- Y4Bi3Sb in Pm-3m: r2SCAN+rVV10 net magnetization 0.00 μ_B/atom
- tetragonal VNiPt2 in I4/mmm: r2SCAN meta-GGA bulk modulus K 241 GPa
- monoclinic CsSbSe3 in P21: r2SCAN+rVV10 formation energy -0.66 eV per atom
- monoclinic CaLa8Ru27Si17C in Cm: r2SCAN meta-GGA net magnetization 0.00 μ_B/atom
- monoclinic Mo4GaSi7 in Pm: r2SCAN meta-GGA calculated band gap 0.00 eV
- inverse Heusler Fe2CoGe: r2SCAN meta-GGA density ρ 8.76 g/cc, E_coh per atom 4.58 eV per atom, DOS at EF 0.674 per eV per atom
- CsLuY2Zr2N6 in P-3m1: DFT (PBEsol) V/N 14.5 A^3/atom
- BeSnP2 in P-4m2, (110) surface: the study of adsorption in HSE06+D4 (starting from r2SCAN+rVV10's structures) E_ads of CO (HSE06+D4) -0.72 eV